First-principles data

When the reaction O-H* + MoO2Cl2 → O-MoO2Cl* + HCl at a full inhibitor layer of HCOOH (bound by HCOOH + OH* → CHO2* + H2O; 4.5 per nm²) on amorphous Al2O3 with 7.2 OH per 100 Å² of surface (1.11 nm² cell, gas at 10 Pa) is calculated with transition-state theory on optB88-vdW//r²SCAN+rVV10 (remark: not checked against measurements; an unconfirmed saddle; one patch of a glass that a learned potential made; the slab has a lower form; with estimated vibrations), the log10 of the net rate per site in s⁻¹ at 250 °C, ignoring competing reactions is -7.9, the log10 of the net rate per site in s⁻¹ at 400 °C, ignoring competing reactions is -6.3 and the log10 of the net rate per site in s⁻¹ at 550 °C, ignoring competing reactions is -5.3. When one He atom in amorphous GeS2 is calculated with transition-state theory on rev-vdW-DF2 on r²SCAN+rVV10 geometries (remark: not checked against measurements; a learned potential made the glass; uncertain by an order of magnitude or more; a real film may be far more permeable; in some cells a lower path may be missing), the log10 P (P in mol m⁻¹ s⁻¹ Pa⁻¹, dilute gas, 25 °C, median of 5 cells) is -17.4, the log10 P (P in mol m⁻¹ s⁻¹ Pa⁻¹, dilute gas, 200 °C, median of 5 cells) is -15.7 and the log10 P (P in mol m⁻¹ s⁻¹ Pa⁻¹, dilute gas, 400 °C, median of 5 cells) is -14.9. We ran ωB97X-D3(BJ) on gaseous MoMeCl5⁻ (doublet, anion of: pentachloro(methyl)molybdenum) and found that its R_Mo–C is 2.130 Å, its shortest distance from the central molybdenum atom to a ligand chlorine atom is 2.284 Å, its largest Mo–Cl separation between centre and ligand is 2.454 Å, its minimum C-Mo-Cl angle is 74 deg, its maximum C-Mo-Cl angle is 153 deg and its θ_min(Cl–Mo–Cl) is 79 deg. We ran rev-vdW-DF2 on r²SCAN+rVV10 geometries on the reaction Si-CH3 + NH3 → Si-NH2 + CH4 of one molecule with one Si-CH3 bond in porous organosilica glass (SiCOH) with Me/Si = 2/3 (simulation cell: Si27C18O45H54) (at one 1.84 Å bond picked as typical, with the attacked Si bonded to 3 O and 1 C, and the leaving C to 3 H and 1 Si at angles of 109°, 111° and 112° to the bond) (remark: barely checked against measurements; the glass is a bond-switching model; probably about 0.2 eV too low, to judge by coupled cluster on molecules) and found that its E(TS) − E(free molecule) − E(empty glass) is 2.17 eV and its E_act with respect to the molecule's most favorable state next to the bond is 2.53 eV. When Na migration by the interstitial mechanism in MoSi2 (I4/mmm) is calculated with DFT-r2SCAN (remark: not checked against measurements; may not be converged with the cell's size), the highest saddle-point energy along the Na diffusion path relative to bulk Na is 9.47 eV. When In-doped wurtzite AlN (8.33% of cations replaced), dopants in full columns along [0001] (stress-free, Al44In4N48 cell, single domain) is calculated with DFT-HSE06 (remark: not checked against measurements), the piezoelectric coefficient e33 is 1.44 C/m², the piezoelectric coefficient e31 is -0.60 C/m², the piezoelectric coefficient e15 is -0.34 C/m² and the effective e31 of a clamped film is -1.01 C/m². When Ca/Si co-substituted wurtzite AlN with cation-site fractions of 8.33% Ca and 8.33% Si ((0001) film at +1% biaxial strain, one quasi-random Al40Ca4Si4N48 cell) is calculated with r²SCAN+rVV10, the mean Born effective charge of N, ⊥ c is -2.57 e and the average cc component of the Born effective charge tensor of N is -2.71 e. When the gas-phase dissociative electron attachment e⁻ + ScBr2(NH2) → ScBr(NH2) + Br⁻ is calculated with CCSD(T)//ωB97X-D3(BJ) (remark: not checked against measurements), the thermochemical threshold E_th(0 K) is 1.50 eV. When the gas-phase reaction MoOF4 → MoOF3 + F is calculated with r²SCAN-D4//PBE0-D3(BJ), the molar reaction enthalpy at 298 K is 464.3 kJ/mol. We ran r²SCAN+rVV10 on zinc blende GaN with Sr on 25% of the cation sites and Sn on 25% of the cation sites (stress-free, one quasi-random Ga24Sr12Sn12N48 cell) and found that its average Bader charge of Ga is 1.59 e, its average Bader charge of Sn is 1.93 e, its average Bader charge of Sr is 1.45 e and its average Bader charge of N is -1.64 e. When gaseous IrFCl2 (name: dichlorofluoroiridium) is calculated with B2GP-PLYP-D3(BJ)//ωB97X-D3(BJ) (remark: the singlet is spin-contaminated, so the true gap is probably about twice this), the electronic energy of the singlet state with respect to the triplet state is 0.31 eV. We ran RPBE//rev-vdW-DF2 on Mo(C6H6)2(ads) → Mo(C6H6)(ads) + C6H6(ads) on Mo3Si(110) with Si termination (remark: this method puts whole depositions too far uphill) and found that its surface reaction energy ΔE, each adsorbate in its own cell is -1.77 eV.